DFT results

| Compound | Case | Method | Remark | Migration barrier (one hop, over the second shortest distance, 2.74 Å) [eV] |
|---|---|---|---|---|
| bixbyite scandium oxide | oxygen diffusion via vacancies, charge state +2 | r²SCAN | not checked against measurements | 1.18 |